Calculated properties

| Crystal | System | Theory | Result |
|---|---|---|---|
| gaseous OsF5⁻ | quintet, anion of: osmium pentafluoride | ωB97X-D3(BJ) | net atomic charge of osmium in the Hirshfeld scheme 0.54 e; least positive fluorine partial atomic charge (Hirshfeld) -0.37 e; highest q_Hirshfeld among the F atoms -0.29 e; Hirshfeld spin population on the Os atom 3.10; lowest Hirshfeld spin population on a single F atom 0.15; highest Hirshfeld spin population among the fluorine atoms 0.29 |
| gaseous OsMe3⁺ | triplet, cation of: trimethylosmium | ωB97X-D3(BJ) | net atomic charge of osmium in the Hirshfeld scheme 0.64 e; least positive Hirshfeld group charge among the methyl ligands 0.10 e; most positive methyl ligand charge (Hirshfeld) 0.13 e; Hirshfeld spin population on the Os atom 1.82; lowest integrated Hirshfeld spin density on a single CH3 ligand 0.02; maximum Hirshfeld spin population on a single CH3 ligand 0.07 |